We ran DFT (PBE) on the (1 1 0) surface plane of CuAu-type PtNi (9.6 Å film) and found that its electron work function is 5.3 eV.